At the PBEsol level, ZrSi2-type HfGe₂ (-3% (010) biaxial strain) (remark: without LO-TO splitting) shows a highest optical phonon frequency at Γ of 269 1/cm.
At the r2SCAN+D3(BJ) level, GaBiSe (space group P21/m) (on the lattice of AlBiSe) shows a mean nearest-neighbour distance of 2.567 Å and an avg. NN distance at the Ga site (4 neighbors) of 2.552 Å.
According to PET-MAD-S 1.6 (machine-learned potential), ScTeSe (space group Cm, No. 8) has a bulk elastic modulus of 51 GPa.
According to LDA, InGaS2 (space group P21/m) has an atomic volume of 25 Å3/atom.